DFT results

formula, system, functional, remark, result
surface formed by adsorbing HBr on bare MgO(100) at an areal density of 5.7 nm⁻², 1.41 nm^2 surface supercell, r2SCAN+rVV10, "a rebuilt layer, which a real surface needn't reach", "mean net Bader charge before modification, lifted surface Mg atoms bonded to 3 added Br atoms 1.74 e; post-modification mean Bader charge, lifted surface Mg bonded to 3 added Br 1.69 e"
"rearranged form of amorphous Si3N4 with F and NH, after replacing 0.9 N per nm² by 3 F each", 1.16 nm^2 surface supercell, r2SCAN+rVV10, one patch of a glass that a learned potential made, "mean QTAIM (Bader) atomic charge in the starting surface, surface Si subsequently bonded to 1 added F 3.19 e; mean net atomic charge (Bader) after modification, surface Si with 1 added F neighbours 3.26 e; average initial length of the Si–N back bonds left unbroken by the modification, for surface Si atoms that bond to 1 added F 1.741 Å; final mean length of surviving Si–N back bonds at surface Si coordinated by 1 added F 1.724 Å"
"Si0.5Ge0.5(100)-(2×1) with one H on each dimer atom, after exchanging 4.9 H per nm² for I", 1.23 nm^2 surface supercell, r2SCAN+rVV10, one random arrangement of the alloy, "mean QTAIM (Bader) atomic charge in the starting surface, surface Ge subsequently bonded to 1 added I 0.14 e; mean net atomic charge (Bader) after modification, surface Ge with 1 added I neighbours 0.10 e; mean length of the intact back bonds to Ge, Si before the modification (surface Ge bonded to 1 I of the added atoms) 2.431 Å; mean length of the intact back bonds to Ge, Si after the modification (surface Ge bonded to 1 I of the added atoms) 2.437 Å"
initially clean RuAl(110) after adsorption of 12.0 Br atoms per nm², 1.00 nm^2 surface supercell, r2SCAN+rVV10, "a rebuilt layer, which a real surface needn't reach; r2SCAN+rVV10's magnetism here may be an artefact", "mean QTAIM (Bader) atomic charge in the starting surface, surface Ru subsequently bonded to 2 added Br -1.83 e; mean net atomic charge (Bader) after modification, surface Ru with 2 added Br neighbours -1.24 e; average initial length of the Ru–Al back bonds left unbroken by the modification, for surface Ru atoms that bond to 2 added Br 2.577 Å; final mean length of surviving Ru–Al back bonds at surface Ru coordinated by 2 added Br 2.599 Å"
"initially bare bixbyite In2O3(111), after adsorbing 6.8 HBr per nm²", 1.78 nm² cell, r2SCAN+rVV10, "a rebuilt layer, which a real surface needn't reach", "mean net Bader charge before modification, lifted surface In atoms bonded to 3 added Br atoms 1.91 e; post-modification mean Bader charge, lifted surface In bonded to 3 added Br 1.55 e; initial mean length of the In–O back bonds that survive modification, for surface In that ends up lifted and bonded to 3 added Br 2.146 Å; d_avg of uncleaved indium–oxygen back bonds once the surface is modified (lifted surface In carrying 3 added Br) 2.124 Å"
"N-covered Al(110) at a coverage of 17.8 N atoms/nm², starting from the clean surface", 0.90 nm^2 surface supercell, r2SCAN+rVV10, "a rebuilt layer, which a real surface needn't reach", "mean QTAIM (Bader) atomic charge in the starting surface, surface Al subsequently bonded to 3 added N 0.02 e; average backbond length to Al before the modification for surface Al bound to 3 of the added N (intact backbonds only) 2.814 Å; mean Al–Al back-bond length after modification, intact back bonds of surface Al bonded to 3 added N 2.963 Å"
"initially bare amorphous InGaZnO4, after adsorbing 1.7 HF per nm²", 1.16 nm² cell, r2SCAN+rVV10, "a rebuilt layer, which a real surface needn't reach; one patch of a glass that a learned potential made", "mean QTAIM (Bader) atomic charge in the starting surface, surface Zn subsequently bonded to 1 added F 1.28 e; mean net atomic charge (Bader) after modification, surface Zn with 1 added F neighbours 1.33 e; average initial length of the Zn–O back bonds left unbroken by the modification, for surface Zn atoms that bond to 1 added F 1.905 Å; final mean length of surviving Zn–O back bonds at surface Zn coordinated by 1 added F 1.931 Å"
"hydroxylated wurtzite ZnO(0001), with 5.6 bridging OH per nm², after adsorbing 5.5 HCl per nm²", 1.08 nm² cell, r2SCAN+rVV10, "a rebuilt layer, which a real surface needn't reach; the polar slab has an unscreened field", "mean QTAIM (Bader) atomic charge in the starting surface, surface Zn subsequently bonded to 1 added Cl 1.30 e; mean net atomic charge (Bader) after modification, surface Zn with 1 added Cl neighbours 1.25 e; average initial length of the Zn–O back bonds left unbroken by the modification, for surface Zn atoms that bond to 1 added Cl 1.972 Å; final mean length of surviving Zn–O back bonds at surface Zn coordinated by 1 added Cl 1.981 Å"